DFT results

amorphous InGaZnO4, O atom (bonded to 1 In and 3 Zn; 3.44 Å from the defect) at an O vacancy (charge 0; the missing O was bonded to 2 Ga and 1 Zn; nearest metals Ga at 1.3 Å, Zn at 1.9 Å, Ga at 2.5 Å, Ga at 3.1 Å and Zn at 3.4 Å) by r2SCAN meta-GGA (remark: such values missed their lab check; a learned potential made the glass) => quadrupole coupling C_Q of ¹⁷O -2.74 MHz, field-gradient asymmetry η 0.52